Simulation summary

RuRhPd [P4/nmm] by r²SCAN -> atomic volume 14.0 Å^3/atom
InBeKF6 [P21/m, no. 11] by r²SCAN -> atomic volume 12.2 Å^3/atom
PuNiCsS3 [Cmcm, no. 63] by r2SCAN+rVV10 -> atomic volume 25.6 Å^3/atom
IrCu6O8Cl [Fm-3m, no. 225] by r²SCAN -> atomic volume 11.6 Å^3/atom
La3CaN [Pm-3m, no. 221] by r2SCAN+rVV10 -> atomic volume 29.3 Å^3/atom
Pd6Sr2P [C2/m, no. 12] by r²SCAN -> atomic volume 18.5 Å^3/atom
RhSrBaO4 [I4mm, no. 107] by r²SCAN -> atomic volume 14.4 Å^3/atom
AlMo4W [C2/m, no. 12] by r²SCAN -> atomic volume 15.5 Å^3/atom